ZnRu2NiSc4 in #166 | r²SCAN | Ru quadrupolar coupling constant CQ (absolute value): 11.8 MHz | highest Ru NQR frequency: 3.53 MHz | principal EFG component Vzz at the Zn site: -0.38 ×10²¹ V/m² | quadrupole asymmetry parameter for zinc: 0.00 | Zn quadrupolar coupling constant CQ (absolute value): 1.13 MHz | highest Zn NQR frequency: 0.338 MHz
ordered Mg0.5Zn1.5Hf in #123 | r²SCAN | Hf quadrupolar coupling constant CQ (absolute value): 590 MHz | highest Hf NQR frequency: 126 MHz
Al2ZnAgLa in #119 | r²SCAN | Al quadrupolar coupling constant CQ (absolute value): 1.28 MHz | highest Al NQR frequency: 0.362 MHz
InSrCs2Sb2 in #72 | r2SCAN+rVV10 | Sr quadrupolar coupling constant CQ (absolute value): 26.9 MHz | highest Sr NQR frequency: 4.47 MHz | principal EFG component Vzz at the In site: -3.06 ×10²¹ V/m² | quadrupole asymmetry parameter for indium: 0.46 | In quadrupolar coupling constant CQ (absolute value): 57.1 MHz | highest In NQR frequency: 9.36 MHz
LiBa2NpO6 in C2/m | r²SCAN | Ba quadrupolar coupling constant CQ (absolute value): 5.50 MHz | highest Ba NQR frequency: 2.99 MHz | principal EFG component Vzz at the Np site: -1.53 ×10²¹ V/m² | quadrupole asymmetry parameter for neptunium: 0.81
SnCrNaSe4 in #6 | r2SCAN+rVV10 | Cr quadrupolar coupling constant CQ (absolute value): 2.50 MHz | highest Cr NQR frequency: 1.31 MHz | principal EFG component Vzz at the Sn site: 0.34 ×10²¹ V/m² | quadrupole asymmetry parameter for tin: 0.27
NiNbB2 in #62 | r²SCAN | Ni quadrupolar coupling constant CQ (absolute value): 9.53 MHz | highest Ni NQR frequency: 5.47 MHz
ZnNiMn2N in #123 | r²SCAN | Ni quadrupolar coupling constant CQ (absolute value): 1.45 MHz | highest Ni NQR frequency: 0.775 MHz | principal EFG component Vzz at the Zn site: -2.35 ×10²¹ V/m² | quadrupole asymmetry parameter for zinc: 0.00 | Zn quadrupolar coupling constant CQ (absolute value): 6.93 MHz | highest Zn NQR frequency: 2.08 MHz
RuCoSr3O6 in #15 | r2SCAN+U | Ru quadrupolar coupling constant CQ (absolute value): 133 MHz | highest Ru NQR frequency: 39.5 MHz
Hg2CsS2Br in #59 | r2SCAN+rVV10 | Br quadrupolar coupling constant CQ (absolute value): 26.6 MHz | highest Br NQR frequency: 13.4 MHz
RhNiLaSbAs in #129 | r²SCAN | Ni quadrupolar coupling constant CQ (absolute value): 0.802 MHz | highest Ni NQR frequency: 0.401 MHz | principal EFG component Vzz at the Rh site: -4.24 ×10²¹ V/m² | quadrupole asymmetry parameter for rhodium: 0.00 | principal EFG component Vzz at the Sb site: -0.38 ×10²¹ V/m² | quadrupole asymmetry parameter for antimony: 0.00
CrScSr2AsO3 in #129 | r²SCAN | Cr quadrupolar coupling constant CQ (absolute value): 5.29 MHz | highest Cr NQR frequency: 2.65 MHz | principal EFG component Vzz at the As site: -1.67 ×10²¹ V/m² | quadrupole asymmetry parameter for arsenic: 0.00 | As quadrupolar coupling constant CQ (absolute value): 12.5 MHz | highest As NQR frequency: 6.27 MHz
NpSr2RbO6 in #14 | r²SCAN | Sr quadrupolar coupling constant CQ (absolute value): 44.8 MHz | highest Sr NQR frequency: 6.87 MHz | principal EFG component Vzz at the Np site: 26.1 ×10²¹ V/m² | quadrupole asymmetry parameter for neptunium: 0.85
C7H11NO3S in Cc | r2SCAN+rVV10 | S quadrupolar coupling constant CQ (absolute value): 5.84 MHz | highest S NQR frequency: 3.35 MHz
GaIn2MgSr in #119 | r²SCAN | Mg quadrupolar coupling constant CQ (absolute value): 6.38 MHz | highest Mg NQR frequency: 1.91 MHz | principal EFG component Vzz at the In site: 4.97 ×10²¹ V/m² | quadrupole asymmetry parameter for indium: 0.88 | In quadrupolar coupling constant CQ (absolute value): 92.8 MHz | highest In NQR frequency: 14.4 MHz
Pd14MnTi in #123 | r²SCAN | Mn quadrupolar coupling constant CQ (absolute value): 0.390 MHz | highest Mn NQR frequency: 0.117 MHz
Bi2SnY4 in #122 | r2SCAN+rVV10 | Bi quadrupolar coupling constant CQ (absolute value): 176 MHz | highest Bi NQR frequency: 28.8 MHz
Ga4Zn2Pd2Mg3 in #164 | r²SCAN | Zn quadrupolar coupling constant CQ (absolute value): 6.87 MHz | highest Zn NQR frequency: 2.06 MHz
ordered CuGa0.5Al0.5S2 in #82 | r²SCAN | Al quadrupolar coupling constant CQ (absolute value): 0.583 MHz | highest Al NQR frequency: 0.175 MHz | principal EFG component Vzz at the S site: 6.15 ×10²¹ V/m² | quadrupole asymmetry parameter for sulfur: 0.80 | S quadrupolar coupling constant CQ (absolute value): 10.3 MHz | highest S NQR frequency: 5.68 MHz
W3ZrRb2O12 in #166 | r²SCAN | Zr quadrupolar coupling constant CQ (absolute value): 6.08 MHz | highest Zr NQR frequency: 1.82 MHz | principal EFG component Vzz at the W site: -26.5 ×10²¹ V/m² | quadrupole asymmetry parameter for tungsten: 0.31
TiRbPo2 in #15 | r2SCAN+rVV10 | Ti quadrupolar coupling constant CQ (absolute value): 19.1 MHz | highest Ti NQR frequency: 4.08 MHz | principal EFG component Vzz at the Po site: 12.4 ×10²¹ V/m² | quadrupole asymmetry parameter for polonium: 0.36
Cu3Sm3Sb4 in #220 | r²SCAN | Sb quadrupolar coupling constant CQ (absolute value): 227 MHz | highest Sb NQR frequency: 68.2 MHz
BaPd4Zn8 in I4/mmm | r²SCAN | Pd quadrupolar coupling constant CQ (absolute value): 139 MHz | highest Pd NQR frequency: 38.7 MHz
CuHf4N2 in #63 | r²SCAN | N quadrupolar coupling constant CQ (absolute value): 0.242 MHz | highest N NQR frequency: 0.238 MHz
C13H9BrOS in P21 | r2SCAN+rVV10 | S quadrupolar coupling constant CQ (absolute value): 26.0 MHz | highest S NQR frequency: 13.2 MHz | principal EFG component Vzz at the Br site: 72.2 ×10²¹ V/m² | quadrupole asymmetry parameter for bromine: 0.12 | Br quadrupolar coupling constant CQ (absolute value): 539 MHz | highest Br NQR frequency: 270 MHz
Nb3SeIBr3Cl3 in P3m1 | r2SCAN+rVV10 | Br quadrupolar coupling constant CQ (absolute value): 131 MHz | highest Br NQR frequency: 74.3 MHz | principal EFG component Vzz at the Cl site: -5.41 ×10²¹ V/m² | quadrupole asymmetry parameter for chlorine: 0.21 | Cl quadrupolar coupling constant CQ (absolute value): 10.7 MHz | highest Cl NQR frequency: 5.38 MHz
SrRu2As2 in I4/mmm | r²SCAN | Ru quadrupolar coupling constant CQ (absolute value): 43.6 MHz | highest Ru NQR frequency: 13.1 MHz | principal EFG component Vzz at the As site: 1.25 ×10²¹ V/m² | quadrupole asymmetry parameter for arsenic: 0.00 | As quadrupolar coupling constant CQ (absolute value): 9.42 MHz | highest As NQR frequency: 4.71 MHz
ZnCd2PbF8 in #10 | r²SCAN | Zn quadrupolar coupling constant CQ (absolute value): 4.25 MHz | highest Zn NQR frequency: 1.21 MHz
V2HfMnO6 in #1 | r2SCAN+U | Hf quadrupolar coupling constant CQ (absolute value): 1557 MHz | highest Hf NQR frequency: 333 MHz
Ti2Co3In in P4/mmm | r²SCAN | In quadrupolar coupling constant CQ (absolute value): 190 MHz | highest In NQR frequency: 31.6 MHz
LaCu4P3 in P4/nmm | r²SCAN | Cu quadrupolar coupling constant CQ (absolute value): 6.04 MHz | highest Cu NQR frequency: 3.39 MHz
NiBa2F6 in #64 | r2SCAN+U | Ni quadrupolar coupling constant CQ (absolute value): 74.5 MHz | highest Ni NQR frequency: 37.3 MHz